First-principles data

tetragonal Pb4SnTe5 (I4/mmm); GGA-PBEsol; volume per atom: 33.0 Å³/atom